Within rev-vdW-DF2, *CH₃CH(CH₃)OH → *CH₃C(CH₃)OH + *H on C₂H₅*-precovered Ru(0001), 4.9 C₂H₅* nm⁻² (A = 1.02 nm²) (remark: this method missed its lab check on clean surfaces' barriers; the layer has a lower arrangement that the search missed; the search may have missed a lower arrangement of the layer) is found to have an activation energy (Ea) relative to the adsorbed reactant state of 1.42 eV, a transition-state energy referenced to the vapour-phase reactant of 0.83 eV and a coverage-induced shift of the transition-state energy from its clean-surface value, both relative to the gas phase of 0.93 eV.
CO* → C* + O* on Br-precovered Mo(110) (6.2 Br atoms/nm²) (A = 1.12 nm²) was studied in optB88-vdW//rev-vdW-DF2 (remark: the same calculation in rev-vdW-DF2 missed its lab check on clean surfaces' barriers; the barrier may be too high, as the path starts above the reactants' lowest state), where its activation energy (Ea) relative to the adsorbed reactant state equals 1.15 eV, its reverse activation energy relative to the separately adsorbed products equals 2.55 eV and its coverage-induced shift of the transition-state energy from its clean-surface value, both relative to the gas phase equals 0.38 eV.
Within optB88-vdW//rev-vdW-DF2, C2* → 2 C* on the Rh(100) surface (remark: the same calculation in rev-vdW-DF2 missed its lab check) is found to have an activation energy (Ea) relative to the adsorbed reactant state of 0.91 eV.
Within RPBE//rev-vdW-DF2, the fragmentation of adsorbed CH₃C(CH₃)NCHCH into CH₃C(CH₃)N and C₂H₂ adspecies on Al-terminated Ni₂Al₃(10-11) is found to have an activation energy (Ea) relative to the adsorbed reactant state of 0.66 eV.
SiHCl₃* → SiCl₃* + H* on CoSi(100) (Co/Si-terminated) with 1.3 nm⁻² of preadsorbed N,N'-diisopropylacetamidinate (1.56 nm² cell, iPr-amd: N,N'-diisopropylacetamidinate) was studied in rev-vdW-DF2 (remark: this method missed its lab check on clean surfaces' barriers), where its activation energy (Ea) relative to the adsorbed reactant state equals 0.41 eV.
Within optB88-vdW//rev-vdW-DF2, cleavage of ZrCl₄* into ZrCl₃* + Cl* on a D0₂₃ ZrAl₃(110) slab terminated by Al (remark: the same calculation in rev-vdW-DF2 missed its lab check) is found to have an activation energy (Ea) relative to the adsorbed reactant state of 0.95 eV and a transition-state energy referenced to the vapour-phase reactant of -1.48 eV.
Within RPBE//rev-vdW-DF2, the reaction Ru(dmbd)(CO)2* → Ru(CO)2* + dmbd* on Al/Ru-terminated RuAl(110) (dmbd: 2,3-dimethylbutadiene) (remark: the saddle is mainly another motion than the bond's breaking) is found to have an activation energy (Ea) relative to the adsorbed reactant state of 1.52 eV.
the dissociation of CH₂CHCH₂* into CH₂CCH₂* and H* on the Si-terminated NiSi₂(111) surface precovered with 2.6 Si atoms/nm² (A = 1.15 nm²) was studied in rev-vdW-DF2 (remark: this method missed its lab check on clean surfaces' barriers; the surface itself rearranges), where its activation energy (Ea) relative to the adsorbed reactant state equals 1.52 eV, its reverse activation energy relative to the separately adsorbed products equals 1.52 eV and its coverage-induced shift of the transition-state energy from its clean-surface value, both relative to the gas phase equals 0.34 eV.
the fragmentation of adsorbed CH₃CH into CH₃ and CH adspecies on Al-terminated NiAl(100) was studied in RPBE//rev-vdW-DF2, where its activation energy (Ea) relative to the adsorbed reactant state equals 2.00 eV.
CHNH₂* dissociating to CHNH* + H* on Al/Cu-terminated θ-CuAl₂(101) was studied in rev-vdW-DF2 (remark: this method missed its lab check), where its activation energy (Ea) relative to the adsorbed reactant state equals 1.02 eV.
SiCl₂I₂(ads) → SiClI₂(ads) + Cl(ads) on CoSi₂(110) with mixed Co/Si termination was studied in rev-vdW-DF2 (remark: this method missed its lab check), where its activation energy (Ea) relative to the adsorbed reactant state equals 0.55 eV and its transition-state energy referenced to the vapour-phase reactant equals -0.44 eV.
the elementary step Ta(N(CH₃)₂)4(NH₂)* → Ta(N(CH₃)₂)3(NH₂)* + N(CH₃)₂* on the N-terminated ε-TaN(10-11) surface was studied in optB88-vdW//rev-vdW-DF2 (remark: the same calculation in rev-vdW-DF2 missed its lab check), where its activation energy (Ea) relative to the adsorbed reactant state equals 0.40 eV.